Simulation summary

Formula, Symmetry, Case, Method, Remark, Result
ordered GeS0.5Se0.5, Pmc21, "2D form, 4 layers", DFT (LDA), doubtful, CBM depth below vacuum 3.79 eV
Hf3S5Se, R3, "2D form, 1 layer", PBE+D3(BJ), -, harmonic mean of the directional hole effective masses 0.245 m0